Q: What does r²SCAN+rVV10 give for manganese disulfide (R-3m, #166)?
A: The magnetic moment is 1.00 μ_B/atom.

Task: estimate the N12 result for the point defect Hf_{Sc} in ScNiZn4 (Pmma, #51) (1 out of 4).
Answer: D(E) averaged from about 0.4 eV below to about 0.4 eV above EF 0.494 states/eV per atom